BeP4PbSnZn (I-4) by DFT-PBEsol (remark: doubtful: the gap is so narrow that the bands may be inverted) → mean electron effective mass 0.18 m_e
BCuGaNaO4 (I-4) by DFT-PBEsol (remark: doubtful: the gap is so narrow that the bands may be inverted) → mean electron effective mass 0.39 m_e
S2Sb3ScSe4 (Pm) by HSE06+D3(BJ) → mean electron effective mass 0.30 m_e
CLaSSc (R3m) by DFT-r2SCAN → mean electron effective mass 0.44 m_e
AcRb2STe3Y (Pm) by TM → mean electron effective mass 0.50 m_e
Au2InGaS4 (I-4) by HLE17 → mean electron effective mass 0.11 m_e
BeNbOsGa (F-43m) by LAK (remark: doubtful) → mean electron effective mass 0.36 m_e
LuNi4Sb4Y3 (P-43m) by r2SCAN+rVV10 → mean electron effective mass 0.73 m_e
Ca2MgS3 (P-3m1) by DFT-r2SCAN → mean electron effective mass 0.45 m_e
BaSn3O4 (P-62c) by r2SCAN+D3(BJ)-ATM → mean electron effective mass 0.57 m_e
Au2ClCsHRb3 (Pm) by DFT-PBEsol → mean electron effective mass 0.69 m_e
As2AuCs4Li (C2/m) by PBEsol+D3(BJ) (remark: doubtful) → mean electron effective mass 0.62 m_e
Al4Ga3N8Sc (P3m1) by DFT (LDA) → mean electron effective mass 0.95 m_e
In2Ga3PAs4 (R3m) by DFT-HSE06 → mean electron effective mass 0.05 m_e
AsNaSn (R3m) by DFT-r2SCAN → mean electron effective mass 0.29 m_e
BeS3Zn2 (Imm2) by WC → mean electron effective mass 0.22 m_e